First-principles data

- amorphous phase of InGaZnO4 (3 K/ps quench), Zn atom (bonded to 5 O at 1.97 to 2.42 Å), defect-free quenched configuration #3: r²SCAN with semicore states (remark: such values missed their lab check; a learned potential made the glass) ⁶⁷Zn quadrupolar coupling constant C_Q 22.4 MHz